Simulation summary

Ca2Ge (space group #194) (at 2 GPa) was studied in TPSS, where its calculated E_g equals 0.00 eV. Within PBE, ordered Ta0.375Nb0.625C (space group #156) is found to have a calculated E_g of 0.00 eV.